DFT results

1. Ba2LaCu4Au (R-3m): r2SCAN calculated density 6.94 g/cm³, signed distance to the hull of all other phases (positive above) 51 meV atom⁻¹, cohesive energy Ec 3.63 eV atom⁻¹, total DOS at the Fermi energy 0.50 per eV per atom